DFT results

Task: estimate the hybrid DFT (HSE06) result for SnFeMn2 (F-43m) (remark: without LO-TO splitting).
Answer: highest phonon wavenumber at q = 0 (without LO–TO splitting) 197 1/cm

Task: estimate the PET-OMat-S (machine-learned potential) result for TiPtAu2 (P4/mmm).
Answer: C44 51.60 GPa, Voigt-Reuss-Hill Poisson ratio ν_VRH 0.403, polycrystalline longitudinal sound velocity 3.680 km/s, shear sound speed (polycrystalline) 1.484 km/s and Debye temperature (elastic) 195.8 K

Q: What does DFT-PBEsol give for Ag2HgSiS2Se2 (Fmm2) (remark: without LO-TO splitting)?
A: The highest phonon wavenumber at q = 0 (without LO–TO splitting) is 465 1/cm.

Q: What does PET-OMAD-S (machine-learned potential) give for Ga4PAs2Sb (I-4)?
A: The volume is 23 Å³/atom.